Computed values

EAM (force field) gives ZrTaCo (Fmmm) a volume of 16.9 Å³/atom.
MVS gives HfRh₂AsP (P3̄m1) (2 + 2 superlattice) a density of states within about 0.4 eV of the Fermi level of 0.486 states/eV per atom.
DFT-PBEsol gives NaCuMnTeSe (P3m1) (1 + 1 superlattice) an elastic Debye temperature of 213.3 K.
PET-OMat-S (machine-learned potential) predicts that TaMoRu₂Si₂ (Pmm2) (1 + 1 superlattice) has a bulk modulus of 232 GPa.
PBEsol+DMFT gives BaMg2Co (Cmcm) a largest lasting moment of a d shell in the paramagnet of 0.468 μB, a largest instantaneous moment of a d shell of 1.307 μB and a mass enhancement of the quasiparticles of 1.612.
DFT-r2SCAN gives ScInTeSe (Pm) (1 + 1 superlattice) a mean distance from Sc to its 6 nearest neighbours of 2.926 Å and a mean distance from In to its 6 nearest neighbours of 3.081 Å.
RPA@r2SCAN gives Ir2In3 (P-3m1) a formation energy of -0.20 eV/atom.
DFT-r2SCAN predicts that LaYScGaC (Pmmm) (1 + 1 superlattice) has a density of states within about 0.4 eV of the Fermi level of 0.464 states/eV per atom.
PET-OMat-S (machine-learned potential) gives Hf2RuRh (P4/mmm) (1 + 1 superlattice) a bulk modulus of 183 GPa.
HSE12 predicts that Rh₃Mg₂In (P4/mmm) has a volume of 15.2 Å³/atom.
AK13 predicts that A-type lutetium oxide (P3̄m1) has a hole mass (harmonic mean over directions) of 1.180 m_e.
PET-OMat-S (machine-learned potential) predicts that Sc3Ru2Co (Cmmm) has a volume of 16.1 Å³/atom.
DFT (LDA) gives BaLa₂Co (R3m) (remark: doubtful: it includes the strain energy of another functional's geometry) a formation energy of -0.03 eV/atom.
MACE-MPA-0 (machine-learned potential) gives Pb₃SnSe₂Te₂ (Cm) a bulk modulus of 36 GPa.
DFT-HSE06 gives Mg₄Ta₂Pd₃Pt₃ (Pmma) (2 + 2 superlattice) a density of states within about 0.4 eV of the Fermi level of 0.349 states/eV per atom.
r2SCAN+rVV10 predicts that Os4Al (I4/m) has a density of states within about 0.4 eV of the Fermi level of 0.912 states/eV per atom.
WC gives VRu₃ (Pm3̄m) a density of states within about 0.4 eV of the Fermi level of 1.153 states/eV per atom.
DFT-HSE06 predicts that Sc4CuAuZnAl (R-3m) (2 + 2 superlattice) has a volume of 18.9 Å³/atom.
DFT-HSE06 gives Cs2Au2TeSe (C2/m) (2 + 2 superlattice) an electron effective mass of 0.40 m_e.
MS-B86bl gives MoWPt₂Pd₂ (Pmm2) (1 + 1 superlattice) (remark: doubtful: it includes the strain energy of another functional's geometry) a formation energy of -0.29 eV/atom.
MACE-MPA-0 (machine-learned potential) predicts that CaYSe₂ (P4/mmm) has a bulk modulus of 62 GPa.
DFT-PBEsol gives SrCoPdGa (P2₁/m) (2 + 2 superlattice) a formation energy of -0.36 eV/atom.
DFT-r2SCAN predicts that Ta₄ReWCr₂ (Pmm2) has a density of 15.92 g/cm³, a mean distance to the nearest neighbour of 2.679 Å, a lattice constant a of 3.151 Å, a lattice constant b of 4.480 Å, a lattice constant c of 8.850 Å and a mean distance from Cr to its 8 nearest neighbours of 2.703 Å.
r2SCAN+SOC predicts that MgLaGa₄ (F4̄3m) has a formation energy of -0.29 eV/atom.